When (Ca, Ta)-codoped w-GaN with Ca on 33.3% and Ta on 16.7% of cation sites (stress-free, Ga24Ca16Ta8N48 SQS supercell, one configuration) is calculated with r²SCAN+rVV10 (remark: this method missed its lab check), the optical permittivity perpendicular to c is 5.84 and the optical permittivity along c is 5.93.

When (Be, Si)-codoped w-GaN with Be on 12.5% and Si on 12.5% of cation sites (stress-free, Ga36Be6Si6N48 SQS supercell, one configuration) is calculated with r²SCAN+rVV10 (remark: this method missed its lab check), the optical permittivity perpendicular to c is 5.15 and the optical permittivity along c is 5.34.

We ran r²SCAN+rVV10 on P6_3mc AlN ((0001) epitaxial film, in-plane biaxial strain -1%) (remark: this method missed its lab check) and found that its optical permittivity perpendicular to c is 4.16 and its optical permittivity along c is 4.38.

We ran r²SCAN+rVV10 on wurtzite AlN with Sc on 8.33% of the cation sites ((0001) film at -1% biaxial strain, one quasi-random Al44Sc4N48 cell) (remark: this method missed its lab check) and found that its optical permittivity perpendicular to c is 4.37 and its optical permittivity along c is 4.59.

When wurtzite GaN alloyed with Sc at 41.7% of the cation sites ((0001) film, in-plane biaxial strain -1%, a single quasi-random Ga28Sc20N48 configuration) is calculated with r²SCAN (remark: the same calculation in r2SCAN+rVV10 missed its lab check), the optical permittivity perpendicular to c is 5.77 and the optical permittivity along c is 5.96.

When (Ca, Ti)-codoped w-GaN with Ca on 25% and Ti on 25% of cation sites (stress-free, Ga24Ca12Ti12N48 SQS supercell, one configuration) is calculated with GGA-PBEsol (remark: the same calculation in r2SCAN+rVV10 missed its lab check), the optical permittivity perpendicular to c is 6.67 and the optical permittivity along c is 6.75.

When (Ga, Lu)-codoped w-AlN with Ga on 12.5% and Lu on 12.5% of cation sites (stress-free, Al36Ga6Lu6N48 SQS supercell, one configuration) is calculated with LDA (remark: the same calculation in r2SCAN+rVV10 missed its lab check), the optical permittivity perpendicular to c is 5.00 and the optical permittivity along c is 5.19.

We ran r²SCAN+rVV10 on wurtzite ZnO alloyed with Cd at 4.17% of the cation sites (stress-free, Zn46Cd2O48 SQS supercell, one configuration) (remark: this method missed its lab check) and found that its optical permittivity perpendicular to c is 4.49 and its optical permittivity along c is 4.55.

When wurtzite AlN with Sc on 25% of the cation sites ((0001) film at -3% biaxial strain, one quasi-random Al36Sc12N48 cell) is calculated with r²SCAN+rVV10 (remark: this method missed its lab check), the optical permittivity perpendicular to c is 4.77 and the optical permittivity along c is 4.97.

We ran r²SCAN+rVV10 on wurtzite GaN with Y on 33.3% of the cation sites ((0001) film at +2% biaxial strain, one quasi-random Ga32Y16N48 cell) (remark: this method missed its lab check) and found that its optical permittivity perpendicular to c is 6.12 and its optical permittivity along c is 6.09.

We ran GGA-PBEsol on P6_3mc ZnO ((0001) epitaxial film, in-plane biaxial strain -2%) (remark: the same calculation in r2SCAN+rVV10 missed its lab check) and found that its optical permittivity perpendicular to c is 5.27 and its optical permittivity along c is 5.42.

When wurtzite Ga0.75Sc0.25N with Al on 25% of the cation sites (stress-free, one quasi-random Ga24Sc12Al12N48 cell) is calculated with LDA (remark: the same calculation in r2SCAN+rVV10 missed its lab check), the optical permittivity perpendicular to c is 5.73 and the optical permittivity along c is 5.93.

We ran r²SCAN on wurtzite Al0.75Sc0.25N alloyed with Ga at 16.7% of the cation sites ((0001) film, in-plane biaxial strain +3%, a single quasi-random Al28Sc12Ga8N48 configuration) (remark: the same calculation in r2SCAN+rVV10 missed its lab check) and found that its optical permittivity perpendicular to c is 5.05 and its optical permittivity along c is 5.26.

We ran r²SCAN on (Mg, Ta)-codoped w-AlN with Mg on 4.17% and Ta on 2.08% of cation sites (stress-free, Al45Mg2TaN48 SQS supercell, one configuration) (remark: the same calculation in r2SCAN+rVV10 missed its lab check) and found that its optical permittivity perpendicular to c is 4.28 and its optical permittivity along c is 4.50.

When (Ca, Ti)-codoped w-AlN with Ca on 8.33% and Ti on 8.33% of cation sites ((0001) film, in-plane biaxial strain -3%, a single quasi-random Al40Ca4Ti4N48 configuration) is calculated with r²SCAN (remark: the same calculation in r2SCAN+rVV10 missed its lab check), the optical permittivity perpendicular to c is 4.66 and the optical permittivity along c is 4.98.

When wurtzite AlN alloyed with B at 8.33% of the cation sites ((0001) film, in-plane biaxial strain -3%, a single quasi-random Al44B4N48 configuration) is calculated with LDA (remark: the same calculation in r2SCAN+rVV10 missed its lab check), the optical permittivity perpendicular to c is 4.46 and the optical permittivity along c is 4.77.

We ran r²SCAN+rVV10 on wurtzite Ga0.75Sc0.25N with B on 12.5% of the cation sites (stress-free, one quasi-random Ga30Sc12B6N48 cell) (remark: this method missed its lab check) and found that its optical permittivity perpendicular to c is 5.80 and its optical permittivity along c is 5.93.

When (Mg, Hf)-codoped w-GaN with Mg on 8.33% and Hf on 8.33% of cation sites ((0001) film, in-plane biaxial strain -2%, a single quasi-random Ga40Mg4Hf4N48 configuration) is calculated with GGA-PBEsol (remark: the same calculation in r2SCAN+rVV10 missed its lab check), the optical permittivity perpendicular to c is 5.88 and the optical permittivity along c is 6.21.

When (Ga, La)-codoped w-AlN with Ga on 12.5% and La on 12.5% of cation sites (stress-free, Al36Ga6La6N48 SQS supercell, one configuration) is calculated with GGA-PBEsol (remark: the same calculation in r2SCAN+rVV10 missed its lab check), the optical permittivity perpendicular to c is 5.59 and the optical permittivity along c is 5.73.

When wurtzite AlN alloyed with Ca at 4.17% of the metal sites and O at 4.17% of the non-metal sites (stress-free, Al46Ca2N46O2 SQS supercell, one configuration) is calculated with r²SCAN (remark: the same calculation in r2SCAN+rVV10 missed its lab check), the optical permittivity perpendicular to c is 4.19 and the optical permittivity along c is 4.37.

When (Mg, Hf)-codoped w-Al0.67Sc0.33N with Mg on 2.08% and Hf on 2.08% of cation sites (stress-free, Al30Sc16HfMgN48 SQS supercell, one configuration) is calculated with HSE (remark: the same calculation in r2SCAN+rVV10 missed its lab check), the optical permittivity perpendicular to c is 4.78 and the optical permittivity along c is 5.02.

We ran r²SCAN+rVV10 on wurtzite AlN doped with 16.7% La on the cation sites, with the dopants aligned in continuous columns along the c axis (no external stress, supercell composition Al40La8N48) (remark: this method missed its lab check) and found that its optical permittivity perpendicular to c is 5.13 and its optical permittivity along c is 5.07.

We ran GGA-PBEsol on (Li, Hf)-codoped w-GaN with Li on 2.08% and Hf on 4.17% of cation sites (stress-free, Ga45Hf2LiN48 SQS supercell, one configuration) (remark: the same calculation in r2SCAN+rVV10 missed its lab check) and found that its optical permittivity perpendicular to c is 5.95 and its optical permittivity along c is 6.16.

We ran r²SCAN on wurtzite AlN doped with Zn on 12.5% of cation sites and charge-compensated by vacancies on 4.17% of the N sites (stress-free, Al42Zn6N46 SQS supercell, one configuration) (remark: the same calculation in r2SCAN+rVV10 missed its lab check) and found that its optical permittivity perpendicular to c is 4.44 and its optical permittivity along c is 4.69.